formula; system; method; remark; result
reorganized amorphous Si3N4 surface with NH2 and NH terminations after HCl adsorption to a coverage of 1.7 nm⁻²; 1.16 nm² cell; r2SCAN+rVV10; "a rebuilt layer, which a real surface needn't reach; from a provisional projection; one patch of a glass that a learned potential made"; "mean ICOHP of the intact back bonds to N before the modification (lifted surface Si bonded to 1 Cl of the added atoms) -8.31 eV; mean ICOHP of the intact back bonds to N after the modification (lifted surface Si bonded to 1 Cl of the added atoms) -8.08 eV"
initially bare TiN(100) with 5.6 × 10¹⁴ N cm⁻² replaced by O; 0.71 nm² cell; r2SCAN+rVV10; from a provisional projection; "mean ICOHP of the intact back bonds to N before the modification (surface Ti bonded to 2 O of the added atoms) -3.60 eV; mean ICOHP of the intact back bonds to N after the modification (surface Ti bonded to 2 O of the added atoms) -3.86 eV"